Simulation summary

1. monoclinic Ag₂CuO₄ (silver copper oxide) (P2₁/c, no. 14): HSE06, on the structure from r2SCAN+U, of the electrons alone, at long wavelengths index of refraction (n) 2.906, Δn 0.799